crystal  system  method  remark  core-level Ti 2p3/2 binding energy (from the Fermi level, calibrated to one measured line) [eV]
clean TiN(100) slab  surface Ti atom (bonded to 5 N, and to O of the adsorbate; 0.2 Å above the adsorbate-free surface's top heavy atom) beside the adsorbed product of the step MoO2Cl2 → MoO2Cl* + Cl*, coverage 0.86 per nm²  r²SCAN ΔSCF on r²SCAN+rVV10 geometries  its lab check passed, but had no case like this; its calibration, in a metal, may not carry over; the product may have lower forms  455.37
bare TiSi$_2$ (001) substrate (C54 phase)  surface Ti atom (bonded to 6 Si, and to N of the adsorbate; 0.1 Å below the adsorbate-free surface's top heavy atom) beside reacted NO (split into N (on Si and Ti) and O (on Si and Ti)), coverage 0.64 per nm²  PBEsol ΔSCF on r²SCAN+rVV10 geometries  its lab check passed, but had no case like this; the thin slab distorts; the surface is metastable, as it has a lower form; its calibration, in a metal, may not carry over; other products may be lower  453.88